When HfZrGe2O8 (I-4) (at 5 GPa) is calculated with PBE0@PBE, the computed E<sub>gap</sub> is 6.68 eV.